{"compound": "W2CoPt2Si4", "space_group": "P3m1, #156", "system": "on the lattice of W2CoNi2Si4", "method": "SOGGA11", "density of states within about 0.2 eV of the Fermi level [states/eV per atom]": 0.403}
{"compound": "Ti4FeCu3", "space_group": "P4/mmm, #123", "method": "DFT (r2SCAN)", "remark": "doubtful", "density of states within about 0.2 eV of the Fermi level [states/eV per atom]": 0.812, "spin polarisation near the Fermi level [%]": -4.34, "shear modulus (Hill average) [GPa]": 43.23, "Young's modulus (Hill average) [GPa]": 117.4, "elastic constant C11 [GPa]": 179.5, "elastic constant C12 [GPa]": 115.6}
{"compound": "Ta3Al4", "space_group": "I4/mmm, #139", "method": "SCAN", "density of states within about 0.2 eV of the Fermi level [states/eV per atom]": 0.660}
{"compound": "YLuAu6", "space_group": "Pmm2, #25", "system": "+0.75% uniaxial strain along [001]", "method": "DFT (PBEsol)", "density of states within about 0.2 eV of the Fermi level [states/eV per atom]": 0.326, "energy relative to the unstrained cell [meV/atom]": 0.383, "uniaxial stress, positive in tension [GPa]": 0.907}
{"compound": "molybdenum disulphide", "space_group": "P63mc, #186", "method": "DFT-LDA", "density of states within about 0.2 eV of the Fermi level [states/eV per atom]": 0.408}
{"compound": "Ta4RhSn", "space_group": "I422, #97", "method": "HSE12s", "density of states within about 0.2 eV of the Fermi level [states/eV per atom]": 0.701}
{"compound": "La2Co2Ge", "space_group": "R-3m", "method": "rev-vdW-DF2", "density of states within about 0.2 eV of the Fermi level [states/eV per atom]": 1.135}
{"compound": "Pd2AgSn6", "space_group": "C2/m, #12", "method": "DFT (r2SCAN)", "density of states within about 0.2 eV of the Fermi level [states/eV per atom]": 0.365}